Si5C (I-4m2), +2.25% biaxial strain parallel to (001) by MEAM (force field) => volume 17.2 Å³ per atom
SnIn2Cu2Sb (P-4m2) by GGA-PBEsol => volume 21.4 Å³ per atom
Ba3MgO4 (R-3c) by MACE-MPA-0 (machine-learned potential) => volume 19.6 Å³ per atom
SnNa2GeCl6 (R3), uniaxial strain ∥ [1-100]: -0.5% by LDA => volume 25.2 Å³ per atom
Mo5W (Cmmm) by r2SCAN-L => volume 15.9 Å³ per atom
RhPd3 (Pm-3m) by rev-vdW-DF2 => volume 14.8 Å³ per atom
Al5P2As2Sb (Imm2), at 2 GPa by GGA-PBEsol => volume 22.5 Å³ per atom
Nb3HfTa4C4 (P1) by SevenNet-l3i5 (machine-learned potential) => volume 14.4 Å³ per atom
IrDySi3 (I4mm), uniaxial strain ∥ [100]: -2% by GGA-PBEsol => volume 16.6 Å³ per atom
Pd2BaP4 (I4/mmm) by r²SCAN => volume 20.0 Å³ per atom
Al2Fe7 (P-3m1), at p = 6 GPa by MEAM (force field) => volume 11.5 Å³ per atom
InHgSc2 (Fm-3m) by AM05 => volume 21.4 Å³ per atom
Al5Ag (P4/mmm) by optB88-vdW => volume 16.8 Å³ per atom
Ir3CoSb4Se4 (R3) by GGA-PBEsol => volume 19.2 Å³ per atom
GaHg2AgTe4 (I-42m), +2.4% biaxial strain parallel to (001) by LDA => volume 32.0 Å³ per atom
ordered In0.25Al0.75P (P3m1) by HSE06 => volume 21.7 Å³ per atom